First-principles data

- Si3Ge (P-4m2) with a substitutional Pb concentration of 7.5×10²⁰/cm³ (2.08% of Si lattice sites), ordered-alloy crystal, periodically repeated neutral dopant, C2v site next to 2 Si and 2 Ge, fixed undoped r2SCAN cell, no spin–orbit coupling: r2SCAN meta-GGA (remark: not checked against measurements; another form is close in energy, and other methods may prefer it) v_doped/v_undoped (conduction band velocity, supercell folding corrected, at the filling level for one electron per dopant) 1, spectral weight of the unfolded conduction band at the hypothetical EF for n = N_dopant 97 %, Pb-projected weight of the conduction band at the EF expected for one electron per dopant 2.4 %, projected weight of the undoped conduction band on the atom to be replaced, at the level one electron per dopant would reach 1.5 %
- γ-InSe (R3m) with Cd on 6.25% of the In sites (1.1×10²¹ cm⁻³), bulk layered crystal, periodic array of neutral dopants, site beside 3 Se and 1 In (in its layer's lower half, along z), at the undoped r2SCAN+rVV10 lattice, site symmetry 3m, no spin-orbit coupling: TASK on r2SCAN+rVV10 geometries (remark: not checked against measurements; another form is close in energy, and other methods may prefer it; the mass is rough, as the band is strongly mixed) band velocity renormalization v/v_undoped at the Fermi surface (corrected for Brillouin-zone folding) 0.99